{"compound": "Ti₃As (100) surface", "space_group": "#86", "system": "top layer Ti, then As and Ti", "method": "r2SCAN", "tensile surface stress averaged over directions [N/m]": 0.9}
{"compound": "BaMnSb₂ (105) surface", "space_group": "#139", "system": "top layer a half-occupied layer of Sb, then Mn", "method": "r2SCAN+rVV10", "tensile surface stress averaged over directions [N/m]": 0.4}
{"compound": "Ca₂Pd₂Ag (011) surface", "space_group": "#71", "system": "top layer a half-occupied layer of Ag, then Pd", "method": "r2SCAN", "tensile surface stress averaged over directions [N/m]": 0.8}
{"compound": "HfCuGe (210) surface", "space_group": "#62", "system": "top layer Ge, then Hf", "method": "r2SCAN", "tensile surface stress averaged over directions [N/m]": 2.7}
{"compound": "U₂PtC₂ (001) surface", "space_group": "#139", "system": "top layer a half-occupied layer of Pt, then U", "method": "r2SCAN", "tensile surface stress averaged over directions [N/m]": 2.9}
{"compound": "Ti₂GeSi₃ (130) surface", "space_group": "#20", "system": "top layer Ti₂GeSi₃, then Ti₂GeSi₃", "method": "r2SCAN", "tensile surface stress averaged over directions [N/m]": 1.1}
{"compound": "Te2Se", "space_group": "R3m", "system": "(11-20) surface, ending in half a plane of Te2Se over Te2Se", "method": "r2SCAN+rVV10", "tensile surface stress averaged over directions [N/m]": 0.1}
{"compound": "γ-Fe (111) surface", "system": "top layer Fe, then Fe", "method": "r2SCAN", "tensile surface stress averaged over directions [N/m]": 1.6}
{"compound": "CaCu5-type LaCu₅ (101̄1) surface", "system": "top layer a half-occupied layer of Cu, then Cu and LaCu₂", "method": "r2SCAN", "tensile surface stress averaged over directions [N/m]": 1.4}
{"compound": "Tb₃Tl₅ (111) surface", "space_group": "#63", "system": "top layer Tb, then Tb and 2 Tl", "method": "r2SCAN", "tensile surface stress averaged over directions [N/m]": 1.2}
{"compound": "Pd₅GaP (101) surface", "space_group": "#123", "system": "top layer a half-occupied layer of Pd, then Pd and Pd", "method": "r2SCAN", "tensile surface stress averaged over directions [N/m]": 1.7}
{"compound": "NiCu (101̄1) surface", "space_group": "#194", "system": "top layer a half-occupied layer of Cu, then Ni", "method": "r2SCAN", "tensile surface stress averaged over directions [N/m]": 1.6}
{"compound": "SrCaZnSb₂ (010) surface", "space_group": "#36", "system": "top layer Sr, then Sb", "method": "r2SCAN+rVV10", "tensile surface stress averaged over directions [N/m]": 0.4}
{"compound": "Y₄ScRh₅ (001) surface", "space_group": "#123", "system": "top layer a half-occupied layer of Rh, then Y, Rh, Y, Rh and Sc", "method": "r2SCAN", "tensile surface stress averaged over directions [N/m]": -1.3}
{"compound": "AuPS₄ (011̄) surface", "space_group": "#2", "system": "top layer S, then S and S", "method": "r2SCAN+rVV10", "tensile surface stress averaged over directions [N/m]": 0.0}
{"compound": "orthorhombic VIr (100) surface", "system": "top layer a half-occupied layer of Ir, then V", "method": "r2SCAN", "tensile surface stress averaged over directions [N/m]": 2.5}